- Ag2K2GeS4 in Fddd, no. 70: r2SCAN meta-GGA computed largest gap near EF 2.136 eV, computed energy gap between occupied and unoccupied states 2.136 eV
- Al5NP4 in I-4, no. 82, neutral Al-site vacancy (V_Al) (next to 4 P), 30-atom cell, from the pure elements: HSE06 hybrid DFT E_f 5.30 eV
- SnZnSc(010) in Pnma, no. 62, 8.6 Å film: vdW-DF2 workfunction 4.47 eV
- NiW2P3(100) in C2/m, no. 12, 12.1 Å film: PET-OMat-S (machine-learned potential) γ_surf 1.70 J m⁻²